gaseous CoH(SiHCl2)(CO)3 by ωB97X-D3(BJ) => μ 2.93 D
gaseous Nb(NtBu)F3 by PBE0-D3(BJ) => molecular dipole moment 2.22 D, HOMO eigenvalue -8.04 eV, computed E_LUMO − E_HOMO 6.70 eV, zero-point vibrational energy 349.4 kJ mol⁻¹, S⦵(298 K) 451 J/(mol K), ω of the strongest IR band (harmonic) 687 cm^-1